unsupported (110) slab of rutile TiO2 (space group P42/mnm) containing 6 cation layers, 2×1 lateral cell (38 Å²), no adsorbates, 1 substitutional Zr at Ti sites, dopants in the subsurface cation layer
functional: PBEsol on r2SCAN+rVV10 geometries
remark: the same calculation in r2SCAN+rVV10 missed its lab check
segregation energy from the film's middle (negative if favorable): -0.040 eV per Zr